At the LAK on r²SCAN geometries level, an O atom (bonded to 1 In, 1 Ga and 1 Zn; 2.99 Å from the defect) at an O vacancy holding one H (charge +1; as H on metal; the missing O was bonded to 2 In and 1 Ga; nearest metals Ga at 1.8 Å, In at 2.0 Å, In at 2.4 Å, Zn at 3.2 Å and Zn at 3.3 Å) in amorphous InGaZnO4 cooled from the melt at 3 K/ps (remark: such values missed their lab check; a learned potential made the glass) shows a quadrupole coupling C_Q of ¹⁷O of 5.52 MHz.